Computed values

Cs2CrSnCl6 (I4/mmm) / r2SCAN / maximum local magnetic moment 3.46 μ_B / magnetic polarization J 0.16 T / magnitude of the spin polarization at the Fermi level 100 % / E(lowest non-FM order) − E(FM) 4.2 meV per magnetic atom
CsBaNpZrO₆ (P4/nmm, no. 129) / r2SCAN / maximum local magnetic moment 1.84 μ_B / magnetic polarization J 0.00 T / E(lowest non-FM order) − E(FM) -12 meV per magnetic atom
Na₂Ir(OH)₆ (P1̄, no. 2) / r2SCAN+rVV10 / maximum local magnetic moment 0.50 μ_B / magnetic polarization J 0.00 T / E(lowest non-FM order) − E(FM) -1 meV per magnetic atom
TaVF₇ (R3, no. 146) / r2SCAN+U (remark: the magnetic order is undecided) / maximum local magnetic moment 2.26 μ_B / magnetic polarization J 0.29 T / E(lowest non-FM order) − E(FM) 0.0 meV per magnetic atom
NaRuO3 (R-3c) / r2SCAN / maximum local magnetic moment 1.29 μ_B / magnetic polarization J 0.00 T / E(lowest non-FM order) − E(FM) -171.1 meV per magnetic atom
Eu2Pt2In (C2/c) / PBE / maximum local magnetic moment 6.72 μ_B / magnetic polarization J 1.34 T / magnitude of the spin polarization at the Fermi level 59 % / E(lowest non-FM order) − E(FM) 8 meV per magnetic atom
NaEuOs4P4 (P4/mmm) / r2SCAN / maximum local magnetic moment 6.80 μ_B / magnetic polarization J 0.00 T / magnitude of the spin polarization at the Fermi level 0.0 % / E(lowest non-FM order) − E(FM) -4 meV per magnetic atom
FeO(OH) (iron(III) oxide-hydroxide) (Pmn2₁, no. 31) / r2SCAN+U / maximum local magnetic moment 3.95 μ_B / magnetic polarization J 0.00 T / E(lowest non-FM order) − E(FM) -175.9 meV per magnetic atom [lab value: FeO(OH) (α (goethite), Pnma): ordered moment 4 μB (for Fe); FeO(OH) (α, goethite, Pnma): saturation magnetisation 0.0025 T (298 K, approximate, weak ferromagnetism of antiferromagnet)]
Mg₂CoMn₃O₆ (C2/m, no. 12) / r2SCAN+U / maximum local magnetic moment 4.23 μ_B / magnetic polarization J 0.00 T / E(lowest non-FM order) − E(FM) -58 meV per magnetic atom
NiMnTeO₆ (P4₂nm, no. 102) / r2SCAN+U / maximum local magnetic moment 2.75 μ_B / magnetic polarization J 0.63 T / E(lowest non-FM order) − E(FM) 12 meV per magnetic atom
V2O4F (Pmmn) / r2SCAN / maximum local magnetic moment 0.35 μ_B / magnetic polarization J 0.00 T / magnitude of the spin polarization at the Fermi level 0.0 % / E(lowest non-FM order) − E(FM) -5 meV per magnetic atom
Na₂RuTaO₆ (Fm3̄m, no. 225) / r2SCAN / maximum local magnetic moment 1.38 μ_B / magnetic polarization J 0.00 T / magnitude of the spin polarization at the Fermi level 0.0 % / E(lowest non-FM order) − E(FM) -170.4 meV per magnetic atom
PuMn₂Ge₂ (I4/mmm, no. 139) / r2SCAN / maximum local magnetic moment 5.06 μ_B / magnetic polarization J 0.00 T / magnitude of the spin polarization at the Fermi level 0.0 % / E(lowest non-FM order) − E(FM) -127 meV per magnetic atom
UPt2GaSi (I4mm) / r2SCAN / maximum local magnetic moment 2.54 μ_B / magnetic polarization J 0.00 T / magnitude of the spin polarization at the Fermi level 0.0 % / E(lowest non-FM order) − E(FM) -25 meV per magnetic atom
MnO(OH) (manganese(III) oxyhydroxide) (P2₁, no. 4) / r2SCAN / maximum local magnetic moment 3.22 μ_B / magnetic polarization J 0.00 T / E(lowest non-FM order) − E(FM) -10 meV per magnetic atom
CuCoO3 (R-3) / r2SCAN / maximum local magnetic moment 0.82 μ_B / magnetic polarization J 0.00 T / E(lowest non-FM order) − E(FM) -29 meV per magnetic atom